Task: estimate the DFT (PBEsol) result for BaMgSe2 (space group R3m).
Answer: bulk modulus B 49 GPa